When Li2CdZnSb2 (space group R3m) is calculated with LDA, the second-order elastic constant C33 is 95.40 GPa, the second-order elastic constant C44 is 23.45 GPa, the Hill-averaged Poisson ratio is 0.271, the aggregate compressional wave velocity VP is 3.954 km/s, the polycrystalline transverse sound velocity is 2.218 km/s and the Debye temperature ΘD from the average sound velocity is 262.3 K.
When Au₂ZnGeTe₄ (space group I4̄2m) is calculated with PBEsol, the second-order elastic constant C33 is 66.62 GPa, the second-order elastic constant C44 is 24.57 GPa, the Hill-averaged Poisson ratio is 0.365, the aggregate compressional wave velocity VP is 3.211 km/s, the polycrystalline transverse sound velocity is 1.481 km/s and the Debye temperature ΘD from the average sound velocity is 160.8 K.
We ran PBEsol on CaLaPd₂As₂ (space group P3̄m1) and found that its second-order elastic constant C33 is 97.73 GPa, its second-order elastic constant C44 is 34.44 GPa, its Hill-averaged Poisson ratio is 0.313, its aggregate compressional wave velocity VP is 4.376 km/s, its polycrystalline transverse sound velocity is 2.285 km/s and its Debye temperature ΘD from the average sound velocity is 274.9 K.
We ran SG4 on CsClF (space group I4/mmm) and found that its second-order elastic constant C33 is 45.06 GPa, its second-order elastic constant C44 is 4.81 GPa, its Hill-averaged Poisson ratio is 0.310, its aggregate compressional wave velocity VP is 2.739 km/s, its polycrystalline transverse sound velocity is 1.436 km/s and its Debye temperature ΘD from the average sound velocity is 156.2 K.
When Sr₂CuO₂Br (space group R3̄m) is calculated with PBEsol, the second-order elastic constant C33 is 84.06 GPa, the second-order elastic constant C44 is 16.86 GPa, the Hill-averaged Poisson ratio is 0.337, the aggregate compressional wave velocity VP is 4.226 km/s, the polycrystalline transverse sound velocity is 2.093 km/s and the Debye temperature ΘD from the average sound velocity is 250.2 K.
When ZnCo3Al2 (space group P4/mmm) is calculated with PBEsol, the second-order elastic constant C33 is 294.9 GPa, the second-order elastic constant C44 is 150.4 GPa, the intraband plasma frequency ωp (isotropic average) is 3.865 eV, the ħω_p,ab is 4.115 eV, the Drude plasma energy ħω_p along the c axis is 3.309 eV and the orientationally averaged ρλ figure of merit is 15.36 10⁻¹⁶ Ω m².
When MgLaPd₂Al (space group I4̄m2) is calculated with PBEsol, the second-order elastic constant C33 is 123.2 GPa, the second-order elastic constant C44 is 22.87 GPa, the intraband plasma frequency ωp (isotropic average) is 4.721 eV, the ħω_p,ab is 5.084 eV, the Drude plasma energy ħω_p along the c axis is 3.896 eV and the orientationally averaged ρλ figure of merit is 12.74 10⁻¹⁶ Ω m².
When AuPbAs (space group P3m1) is calculated with PBEsol, the second-order elastic constant C33 is 70.82 GPa, the second-order elastic constant C44 is 20.69 GPa, the Hill-averaged Poisson ratio is 0.370, the aggregate compressional wave velocity VP is 2.906 km/s, the polycrystalline transverse sound velocity is 1.320 km/s and the Debye temperature ΘD from the average sound velocity is 154.5 K.
We ran PBEsol on HfGaAl (space group P4/nmm) and found that its second-order elastic constant C33 is 246.1 GPa, its second-order elastic constant C44 is 27.18 GPa, its intraband plasma frequency ωp (isotropic average) is 4.045 eV, its Drude plasma energy ħω_p along the c axis is 4.446 eV, its orientationally averaged ρλ figure of merit is 16.06 10⁻¹⁶ Ω m² and its basal-plane resistivity scaling figure of merit (ρ0λ) is 17.79 10⁻¹⁶ Ω m².
We ran r2SCAN+rVV10 on Hf₂ZrSe₄Te₂ (space group P3m1) and found that its second-order elastic constant C33 is 36.12 GPa, its second-order elastic constant C44 is 11.00 GPa and its Hill-averaged Poisson ratio is 0.217.
When MgCdSe2 (space group I-42d) is calculated with r2SCAN, the second-order elastic constant C33 is 63.82 GPa, the second-order elastic constant C44 is 24.14 GPa, the Hill-averaged Poisson ratio is 0.353, the aggregate compressional wave velocity VP is 4.046 km/s, the polycrystalline transverse sound velocity is 1.928 km/s and the Debye temperature ΘD from the average sound velocity is 213.9 K.
We ran HSEsol on HfNi₂P₂ (space group I4/mmm) and found that its second-order elastic constant C33 is 337.8 GPa, its second-order elastic constant C44 is 82.62 GPa, its Hill-averaged Poisson ratio is 0.333, its aggregate compressional wave velocity VP is 5.836 km/s, its polycrystalline transverse sound velocity is 2.923 km/s and its Debye temperature ΘD from the average sound velocity is 422.2 K.
When HgZn₄SSe₄ (space group R3m) is calculated with PBEsol, the second-order elastic constant C33 is 118.5 GPa, the second-order elastic constant C44 is 22.00 GPa, the Hill-averaged Poisson ratio is 0.324, the aggregate compressional wave velocity VP is 4.054 km/s, the polycrystalline transverse sound velocity is 2.068 km/s and the Debye temperature ΘD from the average sound velocity is 243.0 K.
When Zr₂WS₂Se₄ (space group P3m1) is calculated with rVV10, the second-order elastic constant C33 is 49.51 GPa, the second-order elastic constant C44 is 14.14 GPa and the Hill-averaged Poisson ratio is 0.231.
When Sc₆O (space group P3̄1m) is calculated with HSE06, the second-order elastic constant C33 is 143.5 GPa, the second-order elastic constant C44 is 37.10 GPa, the Hill-averaged Poisson ratio is 0.264, the aggregate compressional wave velocity VP is 6.253 km/s, the polycrystalline transverse sound velocity is 3.540 km/s and the Debye temperature ΘD from the average sound velocity is 424.0 K.
We ran BLYP on Mg₂CdZnO₄ (space group P4mm) and found that its second-order elastic constant C33 is 85.65 GPa, its second-order elastic constant C44 is 56.60 GPa, its Hill-averaged Poisson ratio is 0.325, its aggregate compressional wave velocity VP is 5.442 km/s, its polycrystalline transverse sound velocity is 2.772 km/s and its Debye temperature ΘD from the average sound velocity is 409.5 K.
When CdHgZn4Se6 (space group P3m1) is calculated with PBEsol, the second-order elastic constant C33 is 113.2 GPa, the second-order elastic constant C44 is 17.87 GPa, the Hill-averaged Poisson ratio is 0.336, the aggregate compressional wave velocity VP is 3.825 km/s, the polycrystalline transverse sound velocity is 1.899 km/s and the Debye temperature ΘD from the average sound velocity is 219.0 K.
We ran HSE06+D3(BJ) on HfZrSe₂Te₂ (space group P3̄m1) and found that its second-order elastic constant C33 is 64.14 GPa, its second-order elastic constant C44 is 22.67 GPa and its Hill-averaged Poisson ratio is 0.192.
When TiTaCSe₂ (space group P3m1) is calculated with rVV10, the second-order elastic constant C33 is 76.52 GPa, the second-order elastic constant C44 is 12.12 GPa and the Hill-averaged Poisson ratio is 0.277.
We ran r2SCAN on PtTe2 (space group P-3m1) and found that its second-order elastic constant C33 is 23.58 GPa, its second-order elastic constant C44 is 20.86 GPa, its Hill-averaged Poisson ratio is 0.232, its aggregate compressional wave velocity VP is 2.815 km/s, its polycrystalline transverse sound velocity is 1.663 km/s and its Debye temperature ΘD from the average sound velocity is 185.3 K.
We ran r2SCAN on Hf₄RuAl (space group I422) and found that its second-order elastic constant C33 is 177.4 GPa, its second-order elastic constant C44 is 40.32 GPa, its Hill-averaged Poisson ratio is 0.367, its aggregate compressional wave velocity VP is 3.926 km/s, its polycrystalline transverse sound velocity is 1.802 km/s and its Debye temperature ΘD from the average sound velocity is 224.3 K.
When LaAgZnGa2 (space group I-4m2) is calculated with PBEsol, the second-order elastic constant C33 is 127.9 GPa, the second-order elastic constant C44 is 51.60 GPa, the Hill-averaged Poisson ratio is 0.283, the aggregate compressional wave velocity VP is 4.344 km/s, the polycrystalline transverse sound velocity is 2.391 km/s and the Debye temperature ΘD from the average sound velocity is 293.7 K.
When Li₂ScGaS₄ (space group I4̄) is calculated with PBEsol, the second-order elastic constant C33 is 56.51 GPa, the second-order elastic constant C44 is 19.12 GPa, the Hill-averaged Poisson ratio is 0.354, the aggregate compressional wave velocity VP is 4.857 km/s, the polycrystalline transverse sound velocity is 2.309 km/s and the Debye temperature ΘD from the average sound velocity is 279.8 K.
We ran PBEsol on CsAsSTe (space group R3m) and found that its second-order elastic constant C33 is 74.46 GPa, its second-order elastic constant C44 is 20.66 GPa, its Hill-averaged Poisson ratio is 0.282, its aggregate compressional wave velocity VP is 3.453 km/s, its polycrystalline transverse sound velocity is 1.902 km/s and its Debye temperature ΘD from the average sound velocity is 204.4 K.
We ran PBEsol on SrMgAuSi2 (space group I-4m2) and found that its second-order elastic constant C33 is 151.5 GPa, its second-order elastic constant C44 is 61.39 GPa, its intraband plasma frequency ωp (isotropic average) is 4.496 eV, its ħω_p,ab is 4.653 eV, its Drude plasma energy ħω_p along the c axis is 4.164 eV and its orientationally averaged ρλ figure of merit is 19.92 10⁻¹⁶ Ω m².
When Zr2SSeTe2 (space group P3m1) is calculated with HSE06+D3(BJ), the second-order elastic constant C33 is 61.81 GPa, the second-order elastic constant C44 is 20.91 GPa and the Hill-averaged Poisson ratio is 0.202.
We ran PBEsol on Nb₂Pt (space group I4/mcm) and found that its second-order elastic constant C33 is 455.0 GPa, its second-order elastic constant C44 is 97.26 GPa, its intraband plasma frequency ωp (isotropic average) is 3.530 eV, its ħω_p,ab is 3.408 eV, its Drude plasma energy ħω_p along the c axis is 3.761 eV and its orientationally averaged ρλ figure of merit is 12.82 10⁻¹⁶ Ω m².
We ran PBEsol on Mg₂ZnBi₂ (space group P3m1) and found that its second-order elastic constant C33 is 68.60 GPa, its second-order elastic constant C44 is 14.18 GPa, its Hill-averaged Poisson ratio is 0.343, its aggregate compressional wave velocity VP is 3.034 km/s, its polycrystalline transverse sound velocity is 1.484 km/s and its Debye temperature ΘD from the average sound velocity is 167.3 K.
When BaCa₂Bi₂ (space group P3̄m1) is calculated with PBEsol, the second-order elastic constant C33 is 35.99 GPa, the second-order elastic constant C44 is 23.04 GPa, the highest Γ-point phonon frequency of the simulation cell is 170.4 cm⁻¹, the Hill-averaged Poisson ratio is 0.269, the aggregate compressional wave velocity VP is 3.071 km/s and the polycrystalline transverse sound velocity is 1.727 km/s.
We ran PBEsol on ZnPtPd₂ (space group P4/mmm) and found that its second-order elastic constant C33 is 251.9 GPa, its second-order elastic constant C44 is 82.68 GPa, its intraband plasma frequency ωp (isotropic average) is 6.048 eV, its ħω_p,ab is 5.915 eV, its Drude plasma energy ħω_p along the c axis is 6.305 eV and its orientationally averaged ρλ figure of merit is 6.570 10⁻¹⁶ Ω m².
We ran HSE06 on MoCo₃Si₄ (space group R3) and found that its second-order elastic constant C33 is 400.7 GPa, its second-order elastic constant C44 is 106.5 GPa, its Hill-averaged Poisson ratio is 0.276, its aggregate compressional wave velocity VP is 7.323 km/s, its polycrystalline transverse sound velocity is 4.072 km/s and its Debye temperature ΘD from the average sound velocity is 595.2 K.
We ran PBEsol on GaAl₃PSb₃ (space group R3m) and found that its second-order elastic constant C33 is 115.6 GPa, its second-order elastic constant C44 is 27.26 GPa, its Hill-averaged Poisson ratio is 0.276, its empirical-model Hv is 4.540 GPa, its aggregate compressional wave velocity VP is 4.796 km/s and its polycrystalline transverse sound velocity is 2.667 km/s.